| Compound | Case | Theory | Remark | Thermochemical onset at 0 K [eV] |
|---|---|---|---|---|
| CoI(CO)⁺ + CO + 2e⁻ channel in electron ionization of gas-phase CoI(CO)2 | - | ωB97M-V//ωB97X-D3(BJ) | not checked against measurements; a ground state's spin is unsure | 9.32 |
| gas-phase dissociative electron attachment e⁻ + AsH2(SiMe3) → AsH2 + SiMe3⁻ | - | B2GP-PLYP-D3(BJ)//ωB97X-D3(BJ) | not checked against measurements | 2.17 |
| the gas-phase dissociative electron attachment e⁻ + GaMe(OH)2 → Ga(OH)2⁻ + CH3 | - | r²SCAN-D4//ωB97X-D3(BJ) | not checked against measurements | 1.03 |
| Mo(CO)5⁻ formation through loss of neutral C2H4 in DEA to gaseous Mo(C2H4)(CO)5 | - | r²SCAN-D4//ωB97X-D3(BJ) | not checked against measurements | -0.95 |
| gas-phase dissociative ionization e⁻ + ZrCp2Cl2 → ZrCpCl2⁺ + Cp + 2 e⁻ | - | B2GP-PLYP-D3(BJ)//ωB97X-D3(BJ) | not checked against measurements | 10.84 |
| gas-phase ion-pair formation e⁻ + Ta(OEt)3 → Ta(OEt)2⁺ + OEt⁻ + e⁻ | - | r²SCAN-D4//ωB97X-D3(BJ) | not checked against measurements; a ground state's spin is unsure | 9.46 |
| W(CO)4(N2)⁺ + CO + 2e⁻ channel in electron ionization of gas-phase W(CO)5(N2) | - | ωB97M-V//ωB97X-D3(BJ) | not checked against measurements; far from the other functionals | 9.53 |
| the gas-phase dissociative electron attachment e⁻ + BBrI2 → BBrI + I⁻ | - | r²SCAN-D4//ωB97X-D3(BJ) | not checked against measurements | 0.22 |
| gas-phase ion-pair formation e⁻ + Rh(acac)(C2H4) → Rh(acac)⁻ + C2H4⁺ + e⁻ | acac: acetylacetonato | B2GP-PLYP-D3(BJ)//ωB97X-D3(BJ) | not checked against measurements; a ground state's spin is unsure | 11.85 |
| gas-phase dissociative ionization e⁻ + LaCl3(NCMe) → LaCl2(NCMe) + Cl⁺ + 2 e⁻ | NCMe: acetonitrile | r²SCAN-D4//ωB97X-D3(BJ) | not checked against measurements | 17.93 |
| gas-phase DEA reaction IrI3 + e⁻ → IrI2 + I⁻ | - | CCSD(T)//ωB97X-D3(BJ) | not checked against measurements; a ground state's spin is unsure | -1.52 |
| the gas-phase dissociative ionization e⁻ + TeH(OSiMe3) → TeH⁺ + OSiMe3 + 2 e⁻ | - | r²SCAN-D4//ωB97X-D3(BJ) | not checked against measurements | 11.51 |